Formula; Symmetry; Theory; Calculated largest Eg near the Fermi energy [eV]; Calculated energy gap between occupied and unoccupied states [eV]
Li₆PO₅Br; F-43m, cubic; GGA-PBEsol; 5.312; 5.312